formula	space group	functional	bulk elastic modulus [GPa]
SrFeIr3In2Ge4	Cm	r²SCAN	121
GaGeH3CO3	No. 148	r2SCAN+D4	32